Ni2GeO4F2 (Pnma) was studied in HSEsol, where its largest spin moment on one atom equals 0.883 μB.